{"formula": "Ti2InN", "sg": "P63/mmc", "case": "-1.5% biaxial strain in the (0001) plane", "xc": "r²SCAN", "strain normal to the (0001) plane [%]": 1.125}